Calculated properties

Pt5Co(100) slab (Cmmm), 7.7 Å film
functional: MEAM (force field)
surface energy: 2.29 J/m²

NbHf3C2Si2(11-20) slab (P3m1), 8.0 Å film
functional: TM
remark: doubtful: it includes the strain energy of another functional's geometry
surface energy: 2.59 J/m²

AuCoBaP(100) slab (P4/nmm), 3.8 Å film
functional: r2SCAN
remark: doubtful: it includes the strain energy of another functional's geometry
surface energy: 0.95 J/m²

Sn3In8(100) slab (C2/m), 15.3 Å film
functional: HSE06
remark: doubtful: it includes the strain energy of another functional's geometry
surface energy: 0.39 J/m²

Pt3Co(100) slab (I4/mmm), 3.8 Å film
functional: r2SCAN+rVV10
remark: doubtful: it includes the strain energy of another functional's geometry
surface energy: 2.43 J/m²

Zr6B2CS3 (C2/m), (100) surface, 15.0 Å film
functional: PET-OMat-S (machine-learned potential)
surface energy: 1.08 J/m²

Ta3Mo2Fe (P4/mmm), (110) surface, 6.7 Å film
functional: EAM (force field)
surface energy: 2.22 J/m²

NiAu2Zn (P4mm), (110) surface, 4.0 Å film
functional: r2SCAN
surface energy: 1.20 J/m²